Simulation summary

r²SCAN gives S on As's site next to Zn on Ga's site in CuAu-I ordered InGaAs2 [P-4m2] (In and Ga in alternate (001) planes (the real alloy is mostly random), charge 0) a mean Bader charge on 2 As atoms at 3.1 Å from the defect centre of -0.70 e, a Bader charge of one Ga atom 3.2 Å from the defect center of 0.77 e, a Bader charge of one As atom 3.2 Å from the defect center of -0.71 e, a mean Bader charge on 2 In atoms at 3.3 Å from the defect centre of 0.80 e, a mean Bader charge on 2 As atoms at 4.2 Å from the defect centre of -0.69 e and a mean Bader charge on 2 As atoms at 4.3 Å from the defect centre of -0.69 e.